Computed values

crystal, space group, case, theory, remark, result
GaAlLi2K4P4, #23, at 2 GPa, PBEsol, doubtful, hole effective mass (harmonic mean over directions) 0.947 m0
Sn3Ge4Si3, Imm2, -0.75% biaxial strain in the (001) plane, HSE06, -, average volume per atom 25.1 Å³ per atom
TaMnPd6, P4/mmm, at 15 GPa, LDA, -, electronic DOS in a window of about ±0.2 eV centered on the Fermi energy 0.295 states/eV per atom; spin polarization near EF 38.25 %; max. atomic spin moment ms 3.632 μB; MAE per atom (> 0 for easy axis) -0.008 meV per atom; magnetocrystalline anisotropy energy per unit volume (positive values favor an easy axis) -0.098 MJ/m³; orbital part of the moment on the most strongly magnetic element 0.032 μB
Ga4Ca3Si2, #12, -2% uniaxial strain along [100], r²SCAN, -, electronic DOS in a window of about ±0.2 eV centered on the Fermi energy 0.269 states/eV per atom; E_strain 2.663 meV per atom; uniaxial normal stress (compression negative) -1.880 GPa
C15 Be2Ta, -, -, PBEsol, -, ΔEf -0.19 eV/atom
C6H8N2O2, #14, +2% biaxial strain in the (010) plane, HSE06+BSE, -, binding energy Eb of the lowest-energy direct exciton 1.715 eV; spectral position of the lowest-energy bright exciton 2.415 eV
Sn2CuV, #123, -, optB88-vdW, not the ground state; doubtful; without LO-TO splitting, highest optical phonon frequency at Γ 211 cm⁻¹
CoFe6, #166, at 4.5 GPa, BEEF-vdW, -, net magnetic moment μ 2.27 μB per atom
Al4Ag2PtCo, #99, -, SevenNet-0 (machine-learned potential), -, ΔEf -0.46 eV/atom
NaCuBi2O2S2, P-4m2, -, rev-vdW-DF2, -, calculated Eg^dir 0.864 eV
Zn5Cd3Te8, #160, at 6 GPa, r²SCAN, -, unit-cell edge length a 4.270 Å; lattice constant c 84.89 Å; calculated density 6.262 g/cm3; average nearest-neighbor distance 2.603 Å; d_min(Te–first shell) 2.556 Å; distance from tellurium to the furthest atom in its first coordination sphere 2.721 Å
Co3Mn2Ge, #164, at 6 GPa, HSE06, doubtful: the cell isn't fully relaxed, electronic DOS in a window of about ±0.2 eV centered on the Fermi energy 0.536 states/eV per atom; spin polarization near EF -54.33 %; max. atomic spin moment ms 3.647 μB
Bi2TaHf3As2, #156, on the lattice of Hf3ZrBi2As2, PBEsol, -, electronic DOS in a window of about ±0.2 eV centered on the Fermi energy 0.381 states/eV per atom; polycrystalline shear modulus in the Voigt-Reuss-Hill approximation 51.80 GPa; Young's modulus (Voigt–Reuss–Hill average) 133.6 GPa; elastic stiffness constant C11 147.4 GPa; elastic stiffness constant C12 78.47 GPa; elastic stiffness constant C13 85.13 GPa
Cd4Pb4S7Se, #156, -, r2SCANh, -, calculated electronic band gap 1.66 eV
Al6Ga2Mn, #189, -, r²SCAN, -, ΔEf -0.02 eV/atom
In5RhSc, #123, -, PET-MAD-S 1.6 (machine-learned potential), -, ΔEf -0.46 eV/atom
TaZrSe2Te2, #164, at 0.5 GPa, HSE06+D3(BJ), -, electronic DOS in a window of about ±0.2 eV centered on the Fermi energy 0.374 states/eV per atom
In4Ga3N6Sb, R3m, -, r²SCAN, -, ΔEf -0.07 eV/atom
Cd5S4Se, #87, -, mBJ, -, calculated electronic band gap 1.43 eV
ZrTi2Pt2NiGe3, Imm2, -, HSE06, -, energy difference ΔE with respect to the Cm ordered configuration -8.373 meV per atom
PtPd3CoFe5, #25, -, EAM (force field), -, average volume per atom 12.9 Å³ per atom
TaNiSr2O6, #225, -, WC, doubtful: it includes the strain energy of another functional's geometry, ΔEf -2.64 eV/atom
NbCo2Ge2, #127, -, SevenNet-l3i5 (machine-learned potential), -, lowest zone-center optical phonon frequency (negative if imaginary) 35.68 cm⁻¹
Ni5Si, #65, -, OFR2, -, electronic DOS in a window of about ±0.2 eV centered on the Fermi energy 1.006 states/eV per atom; spin polarization near EF -40.06 %; max. atomic spin moment ms 0.268 μB
InCdLiSe3, #8, +2% biaxial strain in the (010) plane, PBEsol, -, E_strain 4.042 meV per atom; mean in-plane stress (negative in compression) 1.213 GPa
Ir2BaBAs, #107, +3.6% shear strain between [110] and [001], HSE06, -, calculated electronic band gap 0.00 eV
AlPt2Ti, #123, -3% biaxial strain in the (001) plane, r²SCAN, -, lowest zone-center optical phonon frequency (negative if imaginary) 78.83 cm⁻¹
Ru5ZrSi4, #123, -, LDA, -, electronic DOS in a window of about ±0.2 eV centered on the Fermi energy 0.444 states/eV per atom
CdAg4Au4, #139, -, MACE-MPA-0 (machine-learned potential), -, average volume per atom 18.3 Å³ per atom
SrMoWS6, C2/m, -, r²SCAN, -, calculated electronic band gap 0.58 eV
AlZn3ScO6, #160, at 1.5 GPa, SCAN, -, hole effective mass (harmonic mean over directions) 1.177 m0
SnAg2SiTe4, #42, -, PET-MAD-S 1.6 (machine-learned potential), -, average volume per atom 32.0 Å³ per atom